First-principles data

## rhombohedral calcium cadmium sulfide Ca4CdS5 (R3m)
r²SCAN results
B0: 44 GPa

## tetragonal zinc beryllium telluride ZnBeTe2 (I-42d)
HSE06 results
E_form: -0.55 eV atom⁻¹

## rhombohedral GeSb2S4 (R3m)
r2SCAN+rVV10 results
G: 23 GPa
Young's modulus E: 56 GPa

## βII-Li2ZnSiO4
r²SCAN results
ε(0): 6.2

## orthorhombic Ni3Sn2 intermetallic (Pnma), (122)-oriented surface, NM calculation
r²SCAN results
surface energy σ: 1.48 J/m²

## tetragonal platinum zinc arsenide Pt5ZnAs (P4/mmm)
r²SCAN results
current spin polarization P (majority minus minority): 0.00 %
smallest principal plasma frequency: 4.14 eV
largest principal plasma frequency: 4.26 eV
ρλ product: 15.1 10⁻¹⁶ Ω m²
(ρλ)_min (best transport axis): 14.7 10⁻¹⁶ Ω m²
highest ρλ among the transport axes: 15.8 10⁻¹⁶ Ω m²

## CsPO3 (P21/c)
r2SCAN+rVV10 results
magnetic moment: 0.00 μB per atom

## BaSn3O4 (P-62c)
r2SCAN+rVV10, without spin-orbit coupling, over all directions results
average electron effective mass: 0.75 m₀

## SrCaAl4 (F-43m)
r²SCAN results
magnetic moment: 0.00 μB per atom

## hexagonal magnesium zirconium oxide Mg2Zr3O8 (P63mc)
r2SCANh results
ε∞: 3.68
min. optical phonon freq. (Γ point): 82 cm-1
max. Gamma-point phonon frequency (incl. LO/TO splitting): 724 cm-1

## hexagonal barium chromium niobium oxide Ba2CrNbO6 (P63/mmc)
Boltzmann equation in r2SCAN+U results
remark: without scattering by spins
r2SCAN+U Boltzmann-transport phonon thermal conductivity anisotropy factor (highest/lowest direction) at T = 300 K: 1.08
lattice thermal conductivity along the least conductive direction at 300 K (BTE, r2SCAN+U): 4.86 W/(m K)
κl,avg at T = 300 K from r²SCAN+U: 5.11 W/(m K)

## orthorhombic barium lanthanum copper sulfide BaLaCuS3 (Pnma), temperature: 300, mass of: Cu, mass: 190.0
Boltzmann equation in the hybrid HSE06, with Cu's mass set to 190 results
wave-like tunneling fraction of κL at 300 K from the HSE06 Boltzmann transport equation with one element's atomic mass altered: 13.81 %
Γ_4ph/Γ_total of heat-carrying modes (300 K, BTE, HSE06, modified mass for one element): 6.7 %
phonon mean free path at 50% cumulative lattice thermal conductivity at 300 K (BTE, HSE06, one element's mass changed): 27.2 nm
HSE06 phonon BTE thermal conductivity in the a direction at 300 K with a modified mass for one atomic species: 1.23 W/(m K)
lattice thermal conductivity along the b axis at 300 K from the Boltzmann transport equation in HSE06 with the atomic mass of one element changed: 1.74 W/(m K)
lattice thermal conductivity along the c axis at 300 K (BTE, HSE06) with the atomic mass of one element altered: 1.19 W/(m K)

## Heusler Co2FeGe (Fm-3m)
r²SCAN results
maximum local magnetic moment: 3.12 μ_B
magnetic polarization J: 1.51 T
magnitude of the spin polarisation of the Fermi-level density of states: 100 %
E(lowest non-FM order) − E(FM): 179 meV per magnetic atom
expt.: saturation moment per atom = 1.48 μB (Heusler)

## monoclinic TaNbO2N2 (C2/m)
r²SCAN results
ε(0): 39.1

## orthorhombic scandium telluride Sc2Te (Pnma)
r2SCAN, from the optical spectrum results
free-carrier plasma energy: 1.50 eV

## tetragonal Y3Si6N11 (P4bm)
r²SCAN results
B0: 153 GPa

## brownmillerite-type Ca2Al2O5
Boltzmann equation in the hybrid HSE06 results
wave-like tunneling fraction of κL at 300 K from the Boltzmann transport equation with HSE06: 17.11 %
lattice thermal conductivity anisotropy ratio κ_max/κ_min at 300 K (BTE, HSE06): 1.34
lowest principal lattice thermal conductivity κ_lat at T = 300 K with the HSE06 hybrid functional: 4.52 W/(m K)
average phonon linewidth-to-frequency ratio at 300 K from the Boltzmann transport equation with HSE06: 3.67 %
average lattice thermal conductivity at 300 K from the Boltzmann transport equation (HSE06): 5.29 W/(m K)

## cubic gold cadmium antimonide AuCdSb (F-43m)
r²SCAN results
theoretical density: 9.94 g/cc
energy relative to competing phases: 10 meV atom⁻¹
cohesive energy per atom: 2.46 eV atom⁻¹
electronic density of states at the Fermi level N(EF): 0.25 per eV per atom

## tetragonal SiS2
r2SCAN+rVV10 results
E_form: -0.75 eV atom⁻¹
expt.: SiS2 (Ibam): formation enthalpy = -250.6 kJ/mol, or -0.8658 eV/atom (298 K)

## orthorhombic Li4Ba3Bi4 intermetallic (Immm)
r²SCAN results
r.m.s. velocity on the Fermi surface: 3.66 10⁵ m/s

## tetragonal ordered Cd0.2Zn0.8O (I-4m2)
r²SCAN results
theoretical density: 5.97 g/cc
energy relative to competing phases: 37 meV atom⁻¹
cohesive energy per atom: 3.61 eV atom⁻¹

## monoclinic Rb2N2Cl (C2/m)
r2SCAN, with a whole hole results
cross-section σ at the first nitrogen K-edge NEXAFS peak with a full 1s hole: 4.207 Mb
position of the first N K-edge XANES peak (full core hole): 399.1 eV
first-inflection energy of the nitrogen K absorption edge with a full 1s core hole: 398.6 eV
N K-edge XANES main peak position with a full core hole: 399.1 eV

## hexagonal Ti3Rh2In3 intermetallic (P-62m)
r²SCAN results
E_form: -0.56 eV atom⁻¹

## orthorhombic sodium gold antimonide Na2AuSb (Cmcm)
phonons at Γ and the response to a field (r2SCAN) results
ε_static as supplied to AMSET: 20.7
effective polar optical phonon energy: 17 meV